At the r2SCAN meta-GGA level, rhombohedral Li2TaSbO6 (R3) shows a total (electronic + ionic) dielectric constant of 22.7.